Computed values

compound, case, method, remark, smallest-magnitude principal value of the ¹⁹⁵Pt hyperfine tensor [MHz], intermediate-magnitude principal value of the ¹⁹⁵Pt hyperfine tensor [MHz], largest-magnitude principal ¹⁹⁵Pt HFCC [MHz], core contribution to the ¹⁹⁵Pt Fermi-contact term (A1c) [MHz]
zinc-blende SiGe, "Pt_Si, an ordered alloy, charge +1, spin 1/2, about C3v symmetry, nucleus: Pt with 4 Ge at 2.42 to 2.43 Å, part of the defect and with the most spin", HSE06, "transition-metal guests' couplings missed their lab check; sensitive to the k-mesh; much of the isotropic part may be the PAW potential's error; the orbital term is left out, and may be large", 266, -514, -514, -125